Formula  Space group  Case  Functional  Remark  Result
K2AcLaS4  P2/m  -  AM05  doubtful: it includes the strain energy of another functional's geometry  ΔH<sub>f</sub> -1.83 eV per atom
Co<sub>2</sub>P<sub>2</sub>SeS  P2<sub>1</sub>  -  PBEsol+U  -  relative permittivity ε<sub>r</sub> (electronic contribution, averaged over directions) 18.52; long-wavelength refractive index n<sub>∞</sub> averaged over polarisation directions 4.303
TiMo<sub>2</sub>  Cmmm  -  PBEsol  -  frequency of the lowest Γ-point optical mode (negative values denote imaginary frequencies) 136.1 cm⁻¹; electron-phonon coupling strength λ 0.585; electron mean free path λ (300 K) 5.125 nm
KGaSe<sub>2</sub>  C2/c  -  PET-OMAD-S (machine-learned potential)  without LO-TO splitting  highest-frequency Γ mode without LO–TO splitting 275 cm⁻¹
Cs<sub>2</sub>K<sub>2</sub>OI<sub>2</sub>  I4/mmm  -  PBEsol  -  bulk modulus 12 GPa
SnMoO4  I41md  -  HSE06  not the ground state  largest atomic spin magnetic moment 1.304 μ_B
SrLaAu<sub>2</sub>P<sub>2</sub>  P-3m1  -  HSE06  without LO-TO splitting  highest-frequency Γ mode without LO–TO splitting 255 cm⁻¹
Pt4AlGe3  Pm  -  PET-OMAD-S (machine-learned potential)  doubtful: the cell and its end members may not have kept one structure  ΔE<sub>mix</sub> vs. Pnma PtGe and Pnma PtAl -10.57 meV per atom
InB<sub>2</sub>N<sub>3</sub>  P3m1  -  PBEsol  -  frequency of the lowest Γ-point optical mode (negative values denote imaginary frequencies) 62.38 cm⁻¹
Rb<sub>3</sub>K<sub>2</sub>AgBiSb  R3m  -  r2SCAN+SOC  -  m<sub>h</sub>* (harmonic average over directions) 0.775 m_0; ΔE<sub>mix</sub> vs. R-3m Rb<sub>3</sub>K<sub>2</sub>AgSb<sub>2</sub> and R-3m Rb<sub>3</sub>K<sub>2</sub>AgBi<sub>2</sub> 1.406 meV per atom
HfPtAg  I4mm  -  LDA  -  volume per atom 16.9 Å³ per atom
NbCo4Al  F-43m  -1.5% uniaxial strain along [001]  PBEsol  without LO-TO splitting  highest-frequency Γ mode without LO–TO splitting 412 cm⁻¹
Zn3CdGa2P2N8  P1  -  r²SCAN  -  m<sub>h</sub>* (harmonic average over directions) 1.095 m_0
BaAu2Ga  R-3m  on the lattice of BaCu2Ga  PBEsol  -  product of resistivity and electron mean free path along the c direction 28.26 10⁻¹⁶ Ω m²
MnHfN<sub>2</sub>  P3m1  -  r2SCAN+rVV10  doubtful: a missing or small moment may come from starting with too little spin, or none  volume per atom 10.8 Å³ per atom
WAuSe<sub>4</sub>  P2/m  -  SevenNet-0 (machine-learned potential)  doubtful: it relaxed to a cell whose proportions differ from the given one's by over 8%  volume per atom 23.7 Å³ per atom
Na2SrI4  C2/m  -  r²SCAN  -  ΔH<sub>f</sub> -1.79 eV per atom
Al<sub>6</sub>P<sub>5</sub>As  C222  +0.8% uniaxial strain parallel to [010]  r²SCAN  -  energy difference ΔE with respect to the unstrained lattice 0.385 meV per atom; uniaxial stress (+ tensile, − compressive) 0.748 GPa
PtSSe  C2/m  -1.2% isotropic strain within the (100) plane  vdW-DF-cx  -  energy difference ΔE with respect to the unstrained lattice 3.563 meV per atom; average in-plane normal stress (+ tensile, − compressive) -2.221 GPa
LaCr<sub>2</sub>Si<sub>2</sub>C  P4/mmm  +1% strain along the [001] axis, no transverse cell relaxation  rMS-RPBEl  -  density of states within about 0.2 eV of the Fermi energy 0.561 states/eV per atom; energy difference ΔE with respect to the unstrained lattice 1.295 meV per atom; uniaxial stress (+ tensile, − compressive) 2.800 GPa
Au<sub>2</sub>AgCu  Immm  -  LDA  doubtful: it includes the strain energy of another functional's geometry  ΔH<sub>f</sub> -0.02 eV per atom
IrPdCuAl  F-43m  +1% uniaxial strain parallel to [110]  HSE06  -  calculated VBM–CBM gap 0.00 eV
Zn4InGaO7  P63/mmc  +3% uniaxial strain along [1-100], other dimensions held  r²SCAN  -  ⟨d<sub>NN</sub>⟩ 1.983 Å; min. Zn–1NN distance 1.972 Å; first-shell Zn bond distance (max.) 2.019 Å
HfTi<sub>4</sub>VN<sub>6</sub>  P3m1  -  PBEsol  -  volume per atom 9.5 Å³ per atom